Compound & Space group & Method & Result \\
\hline
C14 LuMg2 & - & PBEsol & C33 90.14 GPa; C44 23.21 GPa; VRH Poisson's ratio 0.256; polycrystalline longitudinal sound velocity 4.019 km s⁻¹; aggregate shear-wave velocity VS 2.300 km s⁻¹; ΘD (elastic) 263.0 K \\
Ta3V8Au & P3m1 & HSE06 & C33 320.6 GPa; C44 64.59 GPa; VRH Poisson's ratio 0.351 \\
hexagonal CHfNbSn & #186 & PBEsol & C33 284.3 GPa; C44 110.3 GPa; VRH Poisson's ratio 0.294; polycrystalline longitudinal sound velocity 5.090 km s⁻¹; aggregate shear-wave velocity VS 2.750 km s⁻¹; ΘD (elastic) 361.7 K \\
rhombohedral CuGePS & #160 & PBEsol & C33 178.1 GPa; C44 39.90 GPa; VRH Poisson's ratio 0.299; polycrystalline longitudinal sound velocity 5.647 km s⁻¹; aggregate shear-wave velocity VS 3.022 km s⁻¹; ΘD (elastic) 380.4 K \\
rhombohedral Cu2MgPdSc4 & #166 & PBEsol & C33 141.8 GPa; C44 27.75 GPa; VRH Poisson's ratio 0.331; polycrystalline longitudinal sound velocity 5.062 km s⁻¹; aggregate shear-wave velocity VS 2.543 km s⁻¹; ΘD (elastic) 323.6 K \\
tetragonal GeMgY & #139 & PBEsol & C33 161.1 GPa; C44 45.95 GPa; VRH Poisson's ratio 0.195; polycrystalline longitudinal sound velocity 5.489 km s⁻¹; aggregate shear-wave velocity VS 3.377 km s⁻¹; ΘD (elastic) 398.1 K \\
tetragonal IrRhTaZn & #119 & HSE06 & C33 372.1 GPa; C44 137.4 GPa; VRH Poisson's ratio 0.314 \\
trigonal Cd2HgSeTe2 & #156 & PBEsol & C33 71.12 GPa; C44 12.18 GPa; VRH Poisson's ratio 0.357 \\
LaZnAsN & P63mc & PBEsol & C33 71.48 GPa; C44 34.35 GPa; VRH Poisson's ratio 0.355; polycrystalline longitudinal sound velocity 4.152 km s⁻¹; aggregate shear-wave velocity VS 1.966 km s⁻¹; ΘD (elastic) 243.5 K \\
rhombohedral ordered Rb0.8K0.2H & #166 & PBEsol & C33 23.61 GPa; C44 10.67 GPa; VRH Poisson's ratio 0.205; polycrystalline longitudinal sound velocity 3.151 km s⁻¹; aggregate shear-wave velocity VS 1.919 km s⁻¹; ΘD (elastic) 215.2 K \\
rhombohedral As4La8S3Sb & #166 & PBEsol & C33 108.5 GPa; C44 61.37 GPa; mixing enthalpy with respect to R-3m La8As5S3 and R-3m La8Sb5S3 13.38 meV atom⁻¹; VRH Poisson's ratio 0.261; polycrystalline longitudinal sound velocity 4.624 km s⁻¹; aggregate shear-wave velocity VS 2.629 km s⁻¹ \\
Co5Ga4Al & P4/mmm & PBEsol & C33 264.9 GPa; C44 128.6 GPa; VRH Poisson's ratio 0.313; polycrystalline longitudinal sound velocity 5.992 km s⁻¹; aggregate shear-wave velocity VS 3.123 km s⁻¹; ΘD (elastic) 462.2 K \\
hexagonal Ga3Ge2La3Pd & #189 & HSE06 & C33 150.3 GPa; C44 67.06 GPa; VRH Poisson's ratio 0.288 \\
tetragonal CoFeP2Pd2 & #115 & PBEsol & C33 401.2 GPa; C44 45.94 GPa; VRH Poisson's ratio 0.350; polycrystalline longitudinal sound velocity 5.900 km s⁻¹; aggregate shear-wave velocity VS 2.833 km s⁻¹; ΘD (elastic) 411.4 K \\
tetragonal AuSnSrZn2 & #107 & HSE06 & C33 91.42 GPa; C44 20.00 GPa; VRH Poisson's ratio 0.330 \\
C40 tantalum digermanide & - & r2SCAN & C33 423.9 GPa; C44 111.6 GPa; VRH Poisson's ratio 0.211; polycrystalline longitudinal sound velocity 5.337 km s⁻¹; aggregate shear-wave velocity VS 3.231 km s⁻¹; ΘD (elastic) 421.6 K \\